tetragonal Zn4Ga4Al intermetallic (I4/mmm)
functional: DFT (r2SCAN)
E_form: 0.1 eV/atom

Mg3MoH6 (R-3)
functional: DFT (r2SCAN)
E_form: -0.2 eV/atom

CeOs2 (Fd-3m)
functional: DFT (r2SCAN)
E_form: -0.2 eV/atom

monoclinic K2ThGe2O6 (C2/m)
functional: DFT (r2SCAN)
E_form: -2.4 eV/atom

tetragonal Y2Ag2Au intermetallic (I4/mmm)
functional: DFT (r2SCAN)
E_form: -0.5 eV/atom

rhombohedral francium rubidium fluoride (Fr5Rb3F8) (R-3m)
functional: DFT (r2SCAN)
E_form: -2.8 eV/atom

C5H11F4N2P (P-1)
functional: r2SCAN+rVV10
E_form: -0.7 eV/atom

rhombohedral silver indium chloride (Ag6InCl12) (R-3)
functional: r2SCAN+rVV10
E_form: -0.8 eV/atom

monoclinic Tl2Mn2AsS6 (C2/m)
functional: DFT (r2SCAN)
E_form: -0.6 eV/atom

C10H16BrN2O2S4Sb (P-1)
functional: r2SCAN+rVV10
E_form: -0.2 eV/atom

Y5Pd2 (C2/c)
functional: DFT (r2SCAN)
E_form: -0.5 eV/atom

triclinic Cd(C2H6OS)2(SCN)2 (P-1)
functional: r2SCAN+rVV10
E_form: -0.2 eV/atom

monoclinic Y6C2NTe3 (C2/m)
functional: DFT (r2SCAN)
E_form: -1.3 eV/atom

orthorhombic Cs3Pb2Cl4F3 (Imm2)
functional: r2SCAN+rVV10
E_form: -2.3 eV/atom

orthorhombic Cm4O3Br4 (Pmm2)
functional: r2SCAN+rVV10
E_form: -2.8 eV/atom

monoclinic LaAu3Ga2 intermetallic (C2/m)
functional: DFT (r2SCAN)
E_form: -0.6 eV/atom